monoclinic SrBe4O5 (space group C2) / HSEsol / formation energy -2.91 eV atom⁻¹
ErScNi (space group I41/amd) / r2SCAN / formation energy -0.28 eV atom⁻¹
Ac3SbTe3 (space group P213) / r2SCAN+rVV10 / formation energy -1.83 eV atom⁻¹
trigonal CuMg3AlTe5 (space group P3m1) / r2SCAN+rVV10 / formation energy -0.70 eV atom⁻¹
rhombohedral Li4Th2Bi2Te3 (space group R-3m) / r2SCAN+D4 / formation energy -1.02 eV atom⁻¹
rhombohedral KHf3TaC3S2 (space group R3m) / r2SCAN / formation energy -1.24 eV atom⁻¹
orthorhombic Ba2SiS4 (space group Pnma) / r2SCAN+rVV10 / formation energy -1.92 eV atom⁻¹
monoclinic Mn2GeSi4O12 (space group C2) / r2SCAN+U+rVV10 / formation energy -2.65 eV atom⁻¹